First-principles data

We ran r2SCAN+rVV10 on Be at the Mo position in rhombohedral MoS2 and found that its net atomic charge of Be from Bader analysis, defect charge state 0 is 1.67 e.